First-principles data

hexagonal Na2OsSe4 (space group P-62m, #189) / DFT (PBE) / formation energy from the elements -0.33 eV/atom
Ru2Cl3Br3 (space group Pm) / DFT-LDA (remark: doubtful: it includes the strain energy of another functional's geometry) / formation energy from the elements -0.69 eV/atom
monoclinic Ti5TaC6 (space group C2/m, #12) / DFT (PBE) / formation energy from the elements -0.94 eV/atom
BiSbSe2 (space group P3m1) / PET-MAD-S 1.6 (machine-learned potential) (remark: doubtful: it includes the strain energy of another functional's geometry) / formation energy from the elements -0.26 eV/atom
monoclinic PdReSe2Te2 (space group Pm, #6) / AM05 (remark: doubtful: it includes the strain energy of another functional's geometry) / formation energy from the elements -0.03 eV/atom
trigonal Sr2TiVTe6 (space group P-3m1, #164) / r2SCAN meta-GGA (remark: doubtful: it includes the strain energy of another functional's geometry) / formation energy from the elements -0.96 eV/atom
cubic KMnH3 (space group Pm-3m, #221) / DFT (PBEsol) / formation energy from the elements 0.03 eV/atom
tetragonal Ba2ZrNbO6 (space group P4/mmm, #123) / DFT (PBEsol) / formation energy from the elements -3.17 eV/atom
orthorhombic Pb2ZrSnO6 (space group Pmm2, #25) / DFT (PBEsol) (remark: doubtful: it includes the strain energy of another functional's geometry) / formation energy from the elements -2.01 eV/atom
cubic CsBi2 (space group Fd-3m, #227) / DFT (PBEsol) / formation energy from the elements -0.33 eV/atom
rhombohedral ordered YIn0.5Ga0.5O3 (space group R3, #146) / r2SCAN meta-GGA / formation energy from the elements -2.86 eV/atom
trigonal ZnSiN2 (space group P3m1, #156) / RPBE (remark: doubtful: it includes the strain energy of another functional's geometry) / formation energy from the elements -0.30 eV/atom